Computed values

Q: What does transition-state theory with Eckart tunneling on PBE0-D3(BJ)//ωB97X-D3(BJ) give for the gas-phase formation of MoO(SiH3)Cl2 and SiH3Cl from MoOCl3 and Si2H6 by silylation (remark: not checked against measurements)?
A: The log10 k_HPL at 100 °C (k in cm³/molecule/s) is -26.6, the log10 k_HPL at 200 °C (k in cm³/molecule/s) is -24.3, the log10 k_HPL at 300 °C (k in cm³/molecule/s) is -22.7 and the log10 k_HPL at 400 °C (k in cm³/molecule/s) is -21.5.

Task: estimate the transition-state theory with Eckart tunneling on r2SCAN-D4//ωB97X-D3(BJ) result for the gas-phase ligand exchange MoO2I2 + SiH3N(CH3)2 → MoO2(N(CH3)2)I + SiH3I (remark: not checked against measurements).
Answer: log10 k_HPL at 100 °C (k in cm³/molecule/s) -22.6, log10 k_HPL at 200 °C (k in cm³/molecule/s) -21.2, log10 k_HPL at 300 °C (k in cm³/molecule/s) -20.3 and log10 k_HPL at 400 °C (k in cm³/molecule/s) -19.7

Task: estimate the transition-state theory with Eckart tunneling on PBE0-D3(BJ)//ωB97X-D3(BJ) result for the gas-phase protolysis Mo(N(CH3)2)4 + CH3OH → Mo(N(CH3)2)3(CH3O) + HN(CH3)2 (remark: the same calculation in ωB97M-V missed its lab check on rates).
Answer: log10 k_HPL at 100 °C (k in cm³/molecule/s) -16.6, log10 k_HPL at 200 °C (k in cm³/molecule/s) -16.2, log10 k_HPL at 300 °C (k in cm³/molecule/s) -15.8 and log10 k_HPL at 400 °C (k in cm³/molecule/s) -15.5

Task: estimate the transition-state theory with Eckart tunneling on r2SCAN-D4//ωB97X-D3(BJ) result for the gas-phase ligand exchange Al(CH3CH(CH3)O)(CH3)2 + Si2H6 → AlH(CH3CH(CH3)O)(CH3) + CH3SiH2SiH3 (remark: not checked against measurements).
Answer: log10 k_HPL at 100 °C (k in cm³/molecule/s) -29.1, log10 k_HPL at 200 °C (k in cm³/molecule/s) -26.3, log10 k_HPL at 300 °C (k in cm³/molecule/s) -24.6 and log10 k_HPL at 400 °C (k in cm³/molecule/s) -23.3

Q: What does transition-state theory with Eckart tunneling on PBE0-D3(BJ)//ωB97X-D3(BJ) give for vapor-phase SiH4 addition to WO2Cl2 producing WO(SiH3)(OH)Cl2 (remark: not checked against measurements; may be far slower at low pressure)?
A: The log10 k_HPL at 100 °C (k in cm³/molecule/s) is -33.0, the log10 k_HPL at 200 °C (k in cm³/molecule/s) is -28.9, the log10 k_HPL at 300 °C (k in cm³/molecule/s) is -26.2 and the log10 k_HPL at 400 °C (k in cm³/molecule/s) is -24.1.

Q: What does transition-state theory with Eckart tunneling on ωB97M-V//ωB97X-D3(BJ) give for the gas-phase reaction MoCp2 + Si(NH2)4 → MoH(NHSi(NH2)3)Cp2 (second reactant: a molecular model of an amino group; surface modeled: silicon nitride) (remark: not checked against measurements; needs a change of spin, so may be far slower)?
A: The singlet-channel log₁₀[k∞(100 °C)/(cm³ molecule⁻¹ s⁻¹)] is -25.0, the singlet-channel log₁₀[k∞(200 °C)/(cm³ molecule⁻¹ s⁻¹)] is -23.1, the singlet-channel log₁₀[k∞(300 °C)/(cm³ molecule⁻¹ s⁻¹)] is -21.9 and the singlet-channel log₁₀[k∞(400 °C)/(cm³ molecule⁻¹ s⁻¹)] is -20.9.

Task: estimate the transition-state theory with Eckart tunneling on PBE0-D3(BJ)//ωB97X-D3(BJ) (ωB97X-V for some structures) result for the gas-phase oxidative addition Ru(PhEt) + CH3OH → RuH(CH3O)(PhEt) (PhEt: ethylbenzene) (remark: the same calculation in ωB97M-V missed its lab check on rates; needs a change of spin, so may be far slower; may be far slower at low pressure).
Answer: singlet-channel log₁₀[k∞(100 °C)/(cm³ molecule⁻¹ s⁻¹)] -15.5, singlet-channel log₁₀[k∞(200 °C)/(cm³ molecule⁻¹ s⁻¹)] -15.5, singlet-channel log₁₀[k∞(300 °C)/(cm³ molecule⁻¹ s⁻¹)] -15.5 and singlet-channel log₁₀[k∞(400 °C)/(cm³ molecule⁻¹ s⁻¹)] -15.5

Q: What does transition-state theory with Eckart tunneling on r2SCAN-D4//ωB97X-D3(BJ) give for the gas-phase protolysis Ir(MeCp)(chd) + CH3OH → Ir(CH3O)(chd) + MeCpH (MeCpH: 1-methylcyclopentadiene, chd: 1,3-cyclohexadiene) (remark: the same calculation in ωB97M-V missed its lab check on rates)?
A: The log10 k_HPL at 100 °C (k in cm³/molecule/s) is -29.6, the log10 k_HPL at 200 °C (k in cm³/molecule/s) is -26.4, the log10 k_HPL at 300 °C (k in cm³/molecule/s) is -24.3 and the log10 k_HPL at 400 °C (k in cm³/molecule/s) is -22.8.

Q: What does transition-state theory with Eckart tunneling on PW6B95-D3(BJ)//ωB97X-D3(BJ) give for the gas-phase protolysis WOCl4 + CH3OH → WO(CH3O)Cl3 + HCl (remark: the same calculation in ωB97M-V missed its lab check on rates)?
A: The log10 k_HPL at 100 °C (k in cm³/molecule/s) is -14.7, the log10 k_HPL at 200 °C (k in cm³/molecule/s) is -14.5, the log10 k_HPL at 300 °C (k in cm³/molecule/s) is -14.4 and the log10 k_HPL at 400 °C (k in cm³/molecule/s) is -14.3.

Task: estimate the transition-state theory with Eckart tunneling on r2SCAN-D4//ωB97X-D3(BJ) result for the gas-phase oxidative addition Ru(acac)2(CO) + NH3 → RuH(acac)2(NH2)(CO) (acac: acetylacetonate) (remark: the same calculation in ωB97M-V missed its lab check on rates; may be far slower at low pressure; the pair may be trapped as a complex).
Answer: log10 k_HPL at 100 °C (k in cm³/molecule/s) -37.9, log10 k_HPL at 200 °C (k in cm³/molecule/s) -32.7, log10 k_HPL at 300 °C (k in cm³/molecule/s) -29.3 and log10 k_HPL at 400 °C (k in cm³/molecule/s) -26.8

Q: What does transition-state theory with Eckart tunneling on PW6B95-D3(BJ)//ωB97X-D3(BJ) give for the gas-phase protolysis Rh(acac)(cod) + HCOOH → Rh(HCOO)(cod) + Hacac (Hacac: acetylacetone (enol), acac: acetylacetonate, cod: 1,5-cyclooctadiene) (remark: the same calculation in ωB97M-V missed its lab check on rates; overstated, as the saddle lies below the reactants)?
A: The log10 k_HPL at 100 °C (k in cm³/molecule/s) is -14.3, the log10 k_HPL at 200 °C (k in cm³/molecule/s) is -14.4, the log10 k_HPL at 300 °C (k in cm³/molecule/s) is -14.4 and the log10 k_HPL at 400 °C (k in cm³/molecule/s) is -14.5.

Task: estimate the transition-state theory with Eckart tunneling on PBE0-D3(BJ)//ωB97X-D3(BJ) result for the gas-phase formation of Ti(SiH3)F3 and HF from TiF4 and SiH4 by silylation (remark: not checked against measurements).
Answer: log10 k_HPL at 100 °C (k in cm³/molecule/s) -39.4, log10 k_HPL at 200 °C (k in cm³/molecule/s) -33.6, log10 k_HPL at 300 °C (k in cm³/molecule/s) -29.8 and log10 k_HPL at 400 °C (k in cm³/molecule/s) -27.1

Task: estimate the transition-state theory with Eckart tunneling on PW6B95-D3(BJ)//ωB97X-D3(BJ) result for the gas-phase reaction Hf(N(CH3)2)3Cp + HOSiH2OSiH2OH → Hf(OSiH2OSiH2OH)(N(CH3)2)3 + CpH (path: proton relay through the neighboring OH; second reactant: a molecular model of a pair of neighbouring silanols; surface modeled: silica) (remark: not checked against measurements; the direct proton transfer may be lower).
Answer: log10 k_HPL at 100 °C (k in cm³/molecule/s) -29.9, log10 k_HPL at 200 °C (k in cm³/molecule/s) -27.4, log10 k_HPL at 300 °C (k in cm³/molecule/s) -25.7 and log10 k_HPL at 400 °C (k in cm³/molecule/s) -24.5

Task: estimate the transition-state theory with Eckart tunneling on PW6B95-D3(BJ)//ωB97X-D3(BJ) result for the gas-phase ligand exchange SiH2Cl2 + Al(CH3)3 → SiHCl2CH3 + AlH(CH3)2 (remark: not checked against measurements).
Answer: log10 k_HPL at 100 °C (k in cm³/molecule/s) -23.5, log10 k_HPL at 200 °C (k in cm³/molecule/s) -21.7, log10 k_HPL at 300 °C (k in cm³/molecule/s) -20.5 and log10 k_HPL at 400 °C (k in cm³/molecule/s) -19.7

Task: estimate the transition-state theory with Eckart tunneling on r2SCAN-D4//ωB97X-D3(BJ) result for the gas-phase silylation HfCl4 + Si2H6 → Hf(SiH3)Cl3 + SiH3Cl (remark: not checked against measurements).
Answer: log10 k_HPL at 100 °C (k in cm³/molecule/s) -35.9, log10 k_HPL at 200 °C (k in cm³/molecule/s) -31.3, log10 k_HPL at 300 °C (k in cm³/molecule/s) -28.3 and log10 k_HPL at 400 °C (k in cm³/molecule/s) -26.2

Task: estimate the transition-state theory with Eckart tunneling on PBE0-D3(BJ)//ωB97X-D3(BJ) result for the bimolecular gas-phase exchange WOCl4 + SiH2I2 → WOCl3I + SiH2ClI (remark: not checked against measurements).
Answer: log10 k_HPL at 100 °C (k in cm³/molecule/s) -25.4, log10 k_HPL at 200 °C (k in cm³/molecule/s) -23.3, log10 k_HPL at 300 °C (k in cm³/molecule/s) -21.9 and log10 k_HPL at 400 °C (k in cm³/molecule/s) -20.9

Q: What does transition-state theory with Eckart tunneling on r2SCAN-D4//ωB97X-D3(BJ) give for the gas-phase abstraction SiHF3 + H → SiF3 + H2?
A: The log10 k_HPL at 100 °C (k in cm³/molecule/s) is -11.0, the log10 k_HPL at 200 °C (k in cm³/molecule/s) is -10.8, the log10 k_HPL at 300 °C (k in cm³/molecule/s) is -10.7 and the log10 k_HPL at 400 °C (k in cm³/molecule/s) is -10.6.

Task: estimate the transition-state theory with Eckart tunneling on ωB97M-V//ωB97X-D3(BJ) result for the gas-phase reaction Si(CH3)3(NHSi(CH3)3) + Si(OH)2(OSiH3)2 → Si(CH3)3(OSi(OH)(OSiH3)2) + Si(CH3)3(NH2) (second reactant: a molecular model of a geminal silanol; surface modeled: silica) (remark: not checked against measurements).
Answer: log10 k_HPL at 100 °C (k in cm³/molecule/s) -26.1, log10 k_HPL at 200 °C (k in cm³/molecule/s) -24.5, log10 k_HPL at 300 °C (k in cm³/molecule/s) -23.4 and log10 k_HPL at 400 °C (k in cm³/molecule/s) -22.7

Q: What does transition-state theory with Eckart tunneling on ωB97M-V//ωB97X-D3(BJ) give for the gas-phase reaction HCl + SiH3OSiOSiH3 → SiHCl(OSiH3)2 (second reactant: a molecular model of a twofold Si, which is a silylene; surface modeled: silica) (remark: not checked against measurements)?
A: The log10 k_HPL at 100 °C (k in cm³/molecule/s) is -20.9, the log10 k_HPL at 200 °C (k in cm³/molecule/s) is -19.3, the log10 k_HPL at 300 °C (k in cm³/molecule/s) is -18.2 and the log10 k_HPL at 400 °C (k in cm³/molecule/s) is -17.4.

Task: estimate the transition-state theory with Eckart tunneling on PW6B95-D3(BJ)//ωB97X-D3(BJ) result for the gas-phase reaction Ru(cyclo[CHCHCHCHN])(EtCp) + Si(OH)(NH2)3 → Ru(OSi(NH2)3)(EtCp) + cyclo[CHCHCHCHNH] (second reactant: a molecular model of a silanol on nitride; surface modeled: silicon nitride) (remark: not checked against measurements; another of the model's groups binds in the highest saddle, which may lie too low; part of the path wasn't followed, so the barrier may be higher).
Answer: log10 k_HPL at 100 °C (k in cm³/molecule/s) -27.8, log10 k_HPL at 200 °C (k in cm³/molecule/s) -25.4, log10 k_HPL at 300 °C (k in cm³/molecule/s) -23.9 and log10 k_HPL at 400 °C (k in cm³/molecule/s) -22.7

Task: estimate the transition-state theory with Eckart tunneling on PW6B95-D3(BJ)//ωB97X-D3(BJ) result for the gas-phase formation of Ir(SiH3)(CO)3 and HCl from IrCl(CO)3 and SiH4 by silylation (remark: not checked against measurements).
Answer: log10 k_HPL at 100 °C (k in cm³/molecule/s) -23.6, log10 k_HPL at 200 °C (k in cm³/molecule/s) -21.3, log10 k_HPL at 300 °C (k in cm³/molecule/s) -19.9 and log10 k_HPL at 400 °C (k in cm³/molecule/s) -18.8

Task: estimate the transition-state theory with Eckart tunneling on PBE0-D3(BJ)//ωB97X-D3(BJ) result for the gas-phase ligand exchange SiBr4 + Al(CH3)2Cl → SiBr3Cl + Al(CH3)2Br (remark: not checked against measurements).
Answer: log10 k_HPL at 100 °C (k in cm³/molecule/s) -22.9, log10 k_HPL at 200 °C (k in cm³/molecule/s) -21.2, log10 k_HPL at 300 °C (k in cm³/molecule/s) -20.1 and log10 k_HPL at 400 °C (k in cm³/molecule/s) -19.3

Task: estimate the transition-state theory with Eckart tunneling on r2SCAN-D4//ωB97X-D3(BJ) result for the gas-phase reaction HfI4 + Si(OCH3)(OSiH3)3 → Hf(OSi(OSiH3)3)I3 + CH3I (second reactant: a molecular model of a methoxy group; surface modeled: silica) (remark: not checked against measurements; another of the model's groups binds in the highest saddle, which may lie too low).
Answer: log10 k_HPL at 100 °C (k in cm³/molecule/s) -34.2, log10 k_HPL at 200 °C (k in cm³/molecule/s) -30.6, log10 k_HPL at 300 °C (k in cm³/molecule/s) -28.1 and log10 k_HPL at 400 °C (k in cm³/molecule/s) -26.3

Q: What does transition-state theory with Eckart tunneling on r2SCAN-D4//ωB97X-D3(BJ) give for the gas-phase reaction in which SiH2Cl2 adds oxidatively to the acetylacetonato complex Ir(acac)(CO)2 to produce Ir(SiH2Cl)(acac)Cl(CO)2 (acac: acetylacetonate) (remark: the same calculation in ωB97M-V missed its lab check on rates; part of the path wasn't followed, so the barrier may be higher; may be far slower at low pressure)?
A: The log10 k_HPL at 100 °C (k in cm³/molecule/s) is -25.9, the log10 k_HPL at 200 °C (k in cm³/molecule/s) is -23.7, the log10 k_HPL at 300 °C (k in cm³/molecule/s) is -22.2 and the log10 k_HPL at 400 °C (k in cm³/molecule/s) is -21.1.